DFT results

We ran r2SCAN meta-GGA on an O atom (neighbours Ga at 1.81 Å (which has 4 O), Zn at 2.03 Å (4 O), In at 2.12 Å (4 O); 3.02 Å from the defect) at an O vacancy holding one H (charge +1; as H on metal; the missing O was bonded to 1 In and 2 Ga; nearest metals In at 2.0 Å, Ga at 2.7 Å, Ga at 2.9 Å, Zn at 3.2 Å and Zn at 3.3 Å) in low-density amorphous InGaZnO4 (4.75 g/cm³) (remark: not checked against measurements; a learned potential made the glass; includes a lasting rearrangement of the glass; without the cell's charged background, about 0.2 eV higher per unit of positive charge; with the core hole its sign may differ) and found that its ΔE_B(O 1s, initial state) with respect to the pristine-film O average is -0.23 eV and its initial-state chemical shift of the O 1s XPS binding energy from the same atom's defect-free value is -0.22 eV.
When cubic Li2PdSb (space group No. 216) (DFT-r2SCAN optimised crystal structure) is calculated with PBEsol + Boltzmann transport with a constant relaxation time (remark: the same calculation in r2SCAN missed its lab check on Hall coefficients for a constant mean free path), the low-field Hall coefficient R_0 at T = 295 K is 2.16 ×10⁻¹⁰ m³/C.
When the CsCl-type NiAl Σ3 (111)[1-10] symmetric tilt boundary with Al replacing Ni (GB solute coverage = 3.52 atoms nm⁻²) is calculated with LAK + Landauer transport (remark: the same calculation in r2SCAN missed its lab check on pure metals' clean boundaries; may not be converged), the impurity-induced excess boundary resistance (resistance × area) is 0.218 fΩ m², the RA product is 0.936 fΩ m², the average reflection probability R is 50.3 % and the ballistic Landauer conductance per unit area is 0.5371 ×10¹⁵ S/m².
We ran rev-vdW-DF2//r2SCAN+rVV10 on the reaction C2H5S* + H2O → EtSH + OH* at a full inhibitor layer of ethanethiol (bound by EtSH → C2H5S* + ½ H2; 6.3 per nm²) on clean Ru(0001) (1.57 nm² periodic slab model) (remark: r2SCAN+rVV10 missed its lab check on layers' densities and losses) and found that its E(adsorbed products) − E(separated reactants) is 0.81 eV, its overall reaction energy, separated reactants to separated products is 1.06 eV and its desorption energy of the gaseous by-product is 0.25 eV.
We ran B2GP-PLYP-D3(BJ)//ωB97X-D3(BJ) on the gas-phase electron-impact dissociative ionization WOCl4(OH2) + e⁻ → H2O⁺ + WOCl4 + 2e⁻ (remark: not checked against measurements) and found that its thermochemical threshold at 0 K is 13.11 eV.
We ran ωB97M-V//ωB97X-D3(BJ) on the gas-phase dissociation SnMe3(SiH3)⁺ → SnMe3⁺ + SiH3 (remark: not checked against measurements) and found that its fragmentation energy at 0 K is 0.82 eV.
When the surface reaction Si2H6(ad) → SiH3SiH2(ad) + H(ad) on the Si termination of tetragonal MoSi2(112) in the presence of preadsorbed Si (16.9 atoms per nm²) (periodic surface cell of 1.24 square nanometres) is calculated with RPBE//rev-vdW-DF2 (remark: not checked against measurements; the surface itself rearranges; the layer rearranges into a lower form than its reference; the layer has a lower arrangement that the search missed), the Δ_rE for separately adsorbed species is -1.25 eV.
We ran r2SCAN meta-GGA on an O atom (neighbours Zn at 1.98 Å (which has 4 O), Ga at 2.04 Å (5 O), In at 2.20 Å (5 O), Zn at 2.20 Å (5 O); 2.57 Å from the defect) at interstitial H (charge -1; as H on metal; nearest metals Zn at 1.8 Å, In at 1.8 Å, Ga at 2.6 Å, Zn at 2.9 Å and Zn at 3.0 Å) in amorphous multicomponent oxide with In, Ga and Zn cations in a mole ratio of 1:3:2 (remark: such values missed their lab check; a learned potential made the glass; usually not the lowest form at this charge) and found that its NQCC C_Q for ¹⁷O is -2.18 MHz and its electric-field-gradient (EFG) asymmetry η is 0.79.
When the reaction Hf* + 4 Cl* + 2 HBr(g) → Hf vacancy + HfCl2Br2(g) + 2 HCl(g) at a top Hf atom (originally bonded to 4 O and 3 Cl) on Cl-terminated (-111) surface of monoclinic HfO2 with 9.2 Cl atoms per nm² (in-plane supercell area: 1.31 nm2) is calculated with r2SCAN+rVV10 (remark: this method missed its lab check on which materials etch; includes the strain of a crowded layer; may include a rearrangement of the surface), the overall reaction energy per removed atom is 1.51 eV.
When gaseous NbF5(PH3)⁺ (doublet, in loosely held pieces, cation of: pentafluoro(phosphine)niobium) is calculated with ωB97X-D3(BJ) (remark: DFT may falsely share the charge between the ion's pieces), the minimum Nb-F distance is 1.818 Å and the Nb-P internuclear distance is 4.192 Å.
When [Co(C4H4O6)(H2O)4]⁺ dissolved in water (octahedral, singlet, ligand bound by 1 alcohol O and 1 carboxyl O, protonated at alcohol O and carboxyl O; ligand, in any protonation state: L-tartrate) is calculated with ωB97M-V/SMD//B3LYP-D4 with no outer waters, the Wiberg bond order from Co to the ligand's alcohol O is 0.56, the Co–O(carboxyl) Wiberg bond index is 0.46, the lowest Co–H2O bond order (Wiberg) is 0.25 and the greatest Co–O_w Wiberg index among the water ligands is 0.35.
We ran r2SCAN-D4//ωB97X-D3(BJ) on the gas-phase dissociative ionization e⁻ + InMe2(NHtBu) → InMe(NHtBu)⁺ + CH3 + 2 e⁻ (remark: not checked against measurements) and found that its thermochemical threshold at 0 K is 8.34 eV.
We ran ωB97M-V/SMD//B3LYP-D4 on the reaction of CH3C(O)OOH with SiHF2(OH) in water to give CH3COOH and SiF2(OH)2 (1 M undissociated species in pure water, implicit solvent only) (remark: checked against only a few measurements) and found that its free-energy change ΔG from reactants to products at 25 °C is -446.9 kJ mol⁻¹ and its change in electronic energy on reaction is -454.3 kJ mol⁻¹.
When Hf0.75Zr0.25O2:Sc (Pca2₁, 6.25% cation-site substitution, 1.56% of O sites vacant for charge balance) (relaxed lattice parameters and positions (zero stress), one Hf23Zr7Sc2O63 SQS, no configurational averaging) is calculated with r2SCAN+rVV10, the V/N_cation is 33.31 Å^3 and the average anion off-centering along the polar direction, relative to the fluorite sites is 0.273 Å.
We ran r2SCAN meta-GGA on an O atom (bonded to 1 In, 1 Ga and 2 Zn; 2.64 Å from the defect) at an O vacancy (charge +2; the missing O was bonded to 3 In and 1 Ga; nearest metals In at 2.2 Å, Ga at 2.2 Å, In at 2.4 Å, In at 2.7 Å and Zn at 3.0 Å) in amorphous multicomponent oxide with In, Ga and Zn cations in a mole ratio of 4:1:1 (remark: not checked against measurements; a learned potential made the glass; includes a lasting rearrangement of the glass; without the cell's charged background, about 0.2 eV higher per unit of positive charge; with the core hole its sign may differ) and found that its ΔE_B(O 1s, initial state) with respect to the pristine-film O average is 0.88 eV and its initial-state chemical shift of the O 1s XPS binding energy from the same atom's defect-free value is 0.66 eV.
When gaseous O2 (name: oxygen) is calculated with ωB97X-D3(BJ), the interatomic distance d(O-O) is 1.197 Å.